Q: What does WC give for Mg3Zn3S2Se4 [P3m1] (at 4 GPa)?
A: The directional harmonic mean hole mass ⟨1/mh*⟩⁻¹ is 0.430 m_0.

Task: estimate the HSE06 result for Sr2PbB3P3O15 [C2].
Answer: calculated energy gap 6.7 eV

Q: What does HSE06 give for Ba4Mg4AsP3O2 [Amm2] (-1.5% biaxial strain in the (010) plane)?
A: The cell volume per atom is 22 Å3/atom.

Task: estimate the optB88-vdW result for TiHf2TaSi4 [Pmmm].
Answer: calculated energy gap 0.0 eV